Computed values

Within PBEsol, the (111) surface of V3Zn in Pm-3n is found to have a work function φ of 4.06 eV.
Sr$_3$CoN$_3$ in #176 was studied in r2SCAN (remark: the magnetic order is undecided), where its maximum local magnetic moment equals 2.19 Bohr magnetons and its μ_0M_s equals 0.00 T.
Within Boltzmann equation in the hybrid HSE06, Li$_4$Ni$_3$Fe(PO$_4$)$_4$ in #6 is found to have a proportion of lattice thermal conductivity due to interband phonon tunnelling at room temperature (Boltzmann transport, HSE06) of 15.13 % and an average phonon linewidth-to-frequency ratio at room temperature from the Boltzmann transport equation with HSE06 of 4.31 %.
Within r2SCAN, VFe6Ge in R3m is found to have a calculated E$_{gap}$ of 0.00 eV.
Within r2SCAN, Tm$_3$N$_2$S in #164 is found to have a ΔH$_f$ of -2.16 eV per atom.
Mg$_3$CdO$_4$ in #221 was studied in r2SCAN, where its K$_0$ equals 160 GPa.
LaIrIn2 in Pbcm (no spin) was studied in r2SCAN, where its ΔH$_f$ equals -0.70 eV per atom.
Within G0W0 with spin-orbit coupling, monoclinic hafnium molybdate in #15 is found to have a calculated E$_{gap}$ of 4.82 eV.
Al$_2$AsP in #115 was studied in r2SCAN+rVV10, where its density equals 3.09 g cm⁻³, its E$_{compound}$ − E$_{competing}$ phases equals 6 meV/atom and its cohesive energy per atom equals 4.19 eV per atom.
Within r2SCAN, LaNi2Zn5 in Immm is found to have a r2SCAN plasma frequency of 5.09 eV, an electrical resistivity of a square nanowire 8 nm wide at room temperature (r2SCAN) of 24.8 uOhm cm, a resistivity due to phonon scattering at 77 K, calculated with Ziman's formula of 3.92 uOhm cm, a Drude mean free time of electrons at room temperature from the r2SCAN functional of 9.2 fs, a r2SCAN relative temperature coefficient of the electron-phonon resistivity, d(ln ρ)/dT, at room temperature of 0.350 % per K and a r2SCAN electrical resistivity anisotropy ratio (max/min) of 1.92.
Within r2SCAN, HgCd$_3$Te$_4$ in #215 is found to have a volume per atom of 35.3 Å³/atom.
Within AMSET without the carriers' screening of phonons (r2SCAN's bands fitted to HSE06's, with spin-orbit coupling), Mg$_2$TeSe in #160 is found to have an electron mobility at 600 K (AMSET) of 63 cm²/(V s), an AMSET-calculated power factor (PF) at 600 K, maximised over electron concentration of 3.3 μW/(cm K²), a Seebeck coefficient calculated with AMSET at 600 K and an electron concentration of 10¹⁹ cm⁻³ of -199 μV/K, a peak n-type ZT at 600 K with an assumed lattice thermal conductivity of 0.17, an electron drift mobility along the second-best axis at T = 600 K from AMSET of 63 cm²/(V s) and an electron POP scattering rate at 600 K (undoped crystal) of 118.2 per ps.
Within r2SCAN, UMn in #199 is found to have a shear modulus of elasticity of 39 GPa and an elastic modulus (E) of 97 GPa.
The (22-1) surface of Hg2ZnSe3 in Cc was studied in r2SCAN+rVV10, where its E$_{surf}$ equals 0.43 J m⁻².
Within r2SCAN+U, with HSE06's ε∞, GeV$_3$O$_9$ in #130 is found to have a highest zone-centre phonon wavenumber with the longitudinal-optical (LO) correction of 1069 1/cm and a largest principal refractive index of 1.92.
HgCdSn2Sb4 in I-4 was studied in r2SCAN+rVV10, where its magnetic moment equals 0.00 Bohr magnetons per atom.
Within r2SCAN, LaZn$_2$ in #74 is found to have a shear modulus of elasticity of 19 GPa and an elastic modulus (E) of 51 GPa.
Within r2SCAN+rVV10, Na4Sn2Bi5 in P2/m is found to have a K$_0$ of 37 GPa.
CuAu-ordered Ga$_2$SbAs in #115 (bands: hse06, direction: fastest, kelvin: 300, field: 100, length: 50, height: 0.6) was studied in ensemble Monte Carlo (on r2SCAN's valleys corrected by HSE06, with an input set by hand) (remark: with an input chosen by hand), where its peak electron drift velocity equals 2.27 10⁷ cm/s, its electric field to reach 90% of the maximum electron drift velocity equals 1.5 kV/cm, its field E$_p$ at the maximum of the electron velocity-field characteristic equals 2.3 kV/cm, its relative decrease in electron velocity between the peak-velocity field and twice that field equals 25 %, its average electron velocity over the first 50 nm at 100 kV/cm equals 6.19 10⁷ cm/s and its electron mobility parallel to the electric field (Monte Carlo) equals 20000 cm²/(V s).
Within r2SCAN+rVV10, Hg$_5$Se$_4$S in #160 is found to have a shear modulus of elasticity of 12 GPa and an elastic modulus (E) of 35 GPa.
Within HSE06, Ga$_4$Al$_2$O$_9$ in #165 is found to have a highest Γ-point phonon frequency without LO–TO splitting (HSE06) of 764 1/cm, a band strength A of the most intense infrared absorption with the HSE06 hybrid functional of 4314 km/mol per formula unit, a volume-normalised total infrared band strength at the HSE06 level of 83.10 km/mol per Å³, a HSE06 intensity of the strongest IR band as a share of the total IR intensity of 37 % and a frequency ω of the mode with the highest IR intensity at the HSE06 level of 522 1/cm.
Within r2SCAN+rVV10, a (110) slab of GdZnGa$_3$ in #221 is found to have an E$_{surf}$ of 0.93 J m⁻².
LuCuS$_2$ in #156 was studied in Boltzmann equation in r2SCAN, where its relative coherence contribution to the lattice thermal conductivity at room temperature (BTE, r2SCAN) equals 2.00 %, its κ$_{ph}$ anisotropy ratio (max/min, 300 K, r2SCAN-BTE) equals 1.35, its lowest directional κ$_L$ at room temperature (r2SCAN, phonon BTE) equals 4.44 W/m·K, its mean relative spectral width of the phonon modes at room temperature from Boltzmann transport theory at the r²SCAN level equals 3.10 % and its avg. lattice thermal conductivity (LTC) at room temperature with the r2SCAN meta-GGA equals 5.48 W/m·K.
Within Boltzmann equation in r2SCAN, with Cu's mass set to 107.9, CuZn$_2$GaTe$_4$ in #121 (temperature: 300, mass of: Cu, mass: 107.9) is found to have a share of κ$_{lat}$ due to interband phonon tunnelling at room temperature (r2SCAN, Boltzmann equation, mass substitution on one element) of 1.16 %, a relative weight of four-phonon processes in the scattering of heat-conducting phonons at room temperature after changing the mass of one atomic species (r2SCAN Boltzmann transport) of 14.0 %, a Λ$_{50}$ at room temperature (phonon BTE, r2SCAN, mass of one element changed) of 189.5 nm, a lattice thermal conductivity along the a axis at room temperature from the Boltzmann transport equation in r2SCAN with the atomic mass of one element changed of 8.76 W/m·K, a b-axis lattice thermal conductivity at room temperature (BTE, r2SCAN) with the atomic mass of one element changed of 8.76 W/m·K and a c-axis lattice thermal conductivity at room temperature from the Boltzmann transport equation in r2SCAN with the atomic mass of one element altered of 8.97 W/m·K.